Simulation summary

h-BN in P63/mmc, C on B's site next to Si on B's site, at the measured lattice, charge +1, spin 1/2, about C1 symmetry, nucleus: Si with 3 N at 1.68 to 1.74 Å, part of the defect and with the most spin by r2SCAN on HSE06 geometries -> net spin on the atom (in its Voronoi cell) 0.570 electrons
the third intermediate in the aqueous cleavage of the Si-N bond of Si(NH2)2F-N(SiH3)2 (a cluster model of silicon nitride) by HO2⁻ (keeping its O-O bond), 3 further explicit waters, etchant at 1 mol/L, associative path; at this point: adduct by B3LYP-D4/C-PCM -> Si-N distance (bond to the leaving group) 1.842 Å
amorphous indium gallium zinc oxide with an atomic ratio of In:Ga:Zn = 4:1:1, O atom (bonded to 2 In, 1 Ga and 1 Zn; 3.49 Å from the defect) at an O vacancy (charge 0; the missing O was bonded to 2 In, 1 Ga and 1 Zn; nearest metals Zn at 1.7 Å, Ga at 2.0 Å, In at 2.4 Å, In at 2.6 Å and Ga at 3.2 Å) by r2SCAN (remark: such values missed their lab check; a learned potential made the glass) -> quadrupole coupling C_Q of ¹⁷O 2.45 MHz, field-gradient asymmetry η 0.22
monoclinic HfO2, Ta–Al defect pair (Ta(Hf)–Al(Hf)), charge -1, spin 1/2, about C1 symmetry, nucleus: Hf with 7 O at 2.03 to 2.25 Å, 3.38 Å from the atom with the most spin by DD-PBE0 on HSE06 geometries (remark: hardly checked against measurements for such a metal; the isotropic part lacks core polarization) -> isotropic ¹⁷⁷Hf hyperfine coupling a 23.9 MHz, axial ¹⁷⁷Hf hyperfine coupling b (A∥ = a + 2b) -0.48 MHz
NbAl3 in I4/mmm, tetragonal, Be on the Al site, lowest-energy inequivalent site, rich limits bounded by the elemental phases or spontaneous vacancy formation, competing compounds not considered by r2SCAN (remark: not checked against measurements) -> solution energy (Nb-rich, Be from bulk Be) 0.14 eV, solution energy (Al-rich, Be from bulk Be) 0.78 eV
otherwise H-covered 4H-SiC(0001), reaction H(g) + NH2* → NH* + H2(g) (abstraction by a radical) at a surface Si atom, a neighbouring Si bears H, 0.98 nm² cell by ωB97M-V//r2SCAN+rVV10 (remark: r2SCAN+rVV10 missed its lab check on barriers) -> activation barrier (from the adsorbed state) 0.77 eV, transition-state energy (relative to the separated reactants) 0.81 eV, reverse barrier (from the adsorbed products) 0.40 eV, overall barrier (largest rise from any state to a later one, desorption included) 0.81 eV
bare Cu(100), N atom (in N2; bonded to N, and to Cu of the surface) of reacted N2O (split into N2 (on Cu) and O (on Cu)), coverage 0.99 per nm² by PBEsol ΔSCF on r2SCAN+rVV10 geometries (remark: not checked against measurements; other products may be lower) -> core-level N 1s binding-energy shift (relative to N bonded to N in gaseous N2O, after adding the adsorbate-free surface's work function) -3.20 eV
GaAs, Na on the Ga site, charge -1, spin 1/2, about C3v symmetry, nucleus: Na with 4 As at 2.65 to 2.68 Å, part of the defect, 2.68 Å from the atom with the most spin by DD-PBE0 on HSE06 geometries (remark: the isotropic part lacks core polarization) -> isotropic ²³Na hyperfine coupling a 9.52 MHz, axial ²³Na hyperfine coupling b (A∥ = a + 2b) 7.97 MHz
the aqueous conversion of [Co(C2H5O7P2)(H2O)3] (octahedral, quintet, ligand bound by 1 alcohol O and 2 phosphoryl O, protonated at phosphoryl O ×2) to [Co(C2H5O7P2)(H2O)3] (octahedral, singlet, ligand bound by 1 alcohol O and 2 phosphoryl O, protonated at phosphoryl O ×2), ligand, in any protonation state: 1-hydroxyethane-1,1-diphosphonate by ωB97M-V/SMD//B3LYP-D4 with 12 explicit outer waters and a learned potential's vibrations (remark: not checked against measurements; unsure by about 10 kJ/mol; a ligand is largely a radical, so the oxidation state is only formal) -> standard Gibbs energy change at 25 °C 1.0 kJ/mol
gaseous Ti(GeH3)(NMe2)3, name: tris(dimethylamido)(germyl)titanium by ωB97M-V//ωB97X-D3(BJ) -> Ge 4p share of the orbital emptied by vertical ionization 52 %, Ti 3d share of the orbital emptied by vertical ionization 22 %, H 1s share of the orbital emptied by vertical ionization 11 %, Ti 4s share of the orbital emptied by vertical ionization 5 %, Ge 4s share of the orbital emptied by vertical ionization 5 %, share of the orbital emptied by vertical ionization that lies outside the free atoms' occupied shells 5 %
amorphous indium gallium zinc oxide with an atomic ratio of In:Ga:Zn = 3:1:1, In atom (neighbours O at 2.00, 2.03, 2.04 and 2.16 Å; nearest metal Ga at 3.07 Å; 2.23 Å from the defect) at an O vacancy (charge +2; the missing O was bonded to 4 In; nearest metals In at 2.2 Å, In at 2.5 Å, In at 2.6 Å, In at 2.7 Å and In at 3.1 Å) by r2SCAN (remark: such values missed their lab check, which had only other elements; a learned potential made the glass) -> quadrupole coupling C_Q of ¹¹⁵In 426 MHz, field-gradient asymmetry η 0.80
amorphous indium gallium zinc oxide with an atomic ratio of In:Ga:Zn = 2:1:1, Ga atom (bonded to 4 O; 3.69 Å from the defect) at an O vacancy with one H 2.3 Å away (charge -1; as H on metal; the missing O was bonded to 1 In, 1 Ga and 1 Zn; the metals nearest to the vacant site are Ga at 1.6 Å, In at 1.8 Å, Zn at 2.6 Å, Zn at 2.9 Å and Ga at 3.4 Å) by r2SCAN (remark: such values missed their lab check; a learned potential made the glass; metals trap two of the electrons, and in HSE06 such forms are almost never as stable as charge +1) -> quadrupole coupling C_Q of ⁷¹Ga 23.0 MHz, field-gradient asymmetry η 0.69